Task: estimate the hybrid DFT (HSE06) result for LaF3 (Pnma).
Answer: calculated least direct gap 9.74 eV
Experimentally, LaF3 (P-3c1) has a band gap of 9.7 eV.

Q: What does hybrid DFT (HSE06) give for Br3CdGa (Pnma, No. 62)?
A: The calculated least direct gap is 3.35 eV and the calculated band gap with spin-orbit coupling is 3.26 eV.